First-principles data

formula & symmetry & case & theory & remark & dNN(Mn–S) at q = +1 [Å] & off-centre displacement of the Mn atom at charge +1 [Å] & dNN(Mn–S) at q = 0 [Å] & off-centre displacement of the Mn atom at charge 0 [Å] & dNN(Mn–S) at q = -1 [Å] & off-centre displacement of the Mn atom at charge -1 [Å] \\
\hline
1T-HfS2 & P-3m1 & Mn on Hf's site & DD-RSH-CAM & this charge state isn't settled & 2.44 & 0.01 & 2.47 & 0.00 & 2.43 & 0.00 \\